1. hexagonal MgNi₃Ge₂ (P6₃/mmc): r2SCAN ħω_p 5.39 eV, Fermi velocity v_F (rms) 5.49 ×10⁵ m/s, resistivity–mean free path product (ρλ) 10.3 ×10⁻¹⁶ Ω m², lowest Drude plasma frequency 4.05 eV, maximum Drude plasma frequency 5.94 eV, product of bulk resistivity and mean free path (ρ_0λ) along the optimal axis 8.97 ×10⁻¹⁶ Ω m²